A (001)-oriented slab of GeSi5Ta3 (~13 Å thick ({0001} of the parent hexagonal lattice), outermost Si replaced by Ga) was studied in DFT-PBE, where its mean distance to the nearest neighbour equals 2.618 Å, its height between the outermost atoms equals 11.62 Å and its distance from a replaced site to the nearest atom of the rest of the film equals 2.743 Å.
A sheet of Janus PtSSe (P3m1) (3 layers) was studied in PBE+D3(BJ), where its mean distance to the nearest neighbour equals 2.447 Å, its height between the outermost atoms equals 12.15 Å and its mean spacing of the layers equals 4.807 Å.
A nanosheet of monoclinic Mo2NbS8W (Cm) (1-layer slab) was studied in PBE+D3(BJ), where its mean distance to the nearest neighbour equals 2.410 Å, its height between the outermost atoms equals 3.141 Å, its lattice constant a equals 3.206 Å and its lattice constant b equals 11.11 Å.
Within DFT-PBE, orthorhombic TiW(0 1 0) surface (Cmmm) (slab thickness = 11.4 Å) is found to have a mean distance to the nearest neighbour of 2.703 Å, a distance between the film's outermost nuclei of 9.241 Å and a shortest distance between two atoms of 2.636 Å.
Within DFT-PBE, orthorhombic O4RuTi(0 1 0) surface (Cmmm) (slab thickness = 10.0 Å) is found to have a mean distance to the nearest neighbour of 1.922 Å, a distance between the film's outermost nuclei of 9.203 Å and a shortest distance between two atoms of 1.822 Å.
trigonal AlAs3Ga2(11-20) surface (P3m1) (slab thickness = 8.0 Å) was studied in DFT-r2SCAN, where its mean distance to the nearest neighbour equals 2.433 Å, its distance between the film's outermost nuclei equals 6.508 Å and its shortest distance between two atoms equals 2.419 Å.
The (10-11) surface of GeSb2Se2Te2 (R-3m) (10.6 Å film) was studied in DFT-r2SCAN, where its mean distance to the nearest neighbour equals 2.711 Å, its distance between the film's outermost nuclei equals 11.40 Å and its shortest distance between two atoms equals 2.496 Å.
Within DFT-PBE, the (10-10) surface of IrCo (P63/mmc) (6.9 Å film) (remark: not the ground state) is found to have a mean distance to the nearest neighbour of 2.546 Å, a distance between the film's outermost nuclei of 5.718 Å and a shortest distance between two atoms of 2.497 Å.